Simulation summary

Task: estimate the r2SCAN+rVV10 result for MoCl5 adsorbed on a full inhibitor layer of thiophene (bound by thiophene → C4H3S* + ½ H2; 3.9 per nm²) on bare TiN(100) (1.78 nm² cell).
Answer: minimum Mo(molecule)–S(inhibitor) distance 2.60 Å, nearest-neighbour distance from the molecule's Cl to surface Ti 2.40 Å, z(Mo, precursor) − z(top heavy atom, undisturbed layer) -0.5 Å and Bader net charge of the adsorbate -1.29 e